* amorphous InGaZnO4 of low density (4.75 g/cm³), O atom (bonded to 1 In, 1 Ga and 1 Zn; to 1 In, 1 Ga and 2 Zn without the defect; 2.94 Å from the defect) at interstitial H (charge -1; as a hydroxyl; nearest metals Ga at 2.4 Å, Zn at 2.6 Å, In at 2.8 Å, Zn at 3.3 Å and Zn at 3.4 Å): LAK on r2SCAN geometries (remark: such values missed their lab check; a learned potential made the glass; metals trap two of the electrons, and in HSE06 such forms are almost never as stable as charge +1; includes a lasting rearrangement of the glass) ¹⁷O quadrupolar coupling constant C_Q 4.45 MHz